Simulation summary

According to rev-vdW-DF2, the bond scission of adsorbed CH2CH that gives C2H2* and H* on iridium (100) has a C-H distance in the transition state (breaking bond) of 1.44 Å, a magnitude of the transition state's imaginary frequency (rigid slab) of 749 cm-1, a net Bader charge on the adsorbate in the transition state of -0.30 e and a zero-point correction to the forward barrier of -0.05 eV.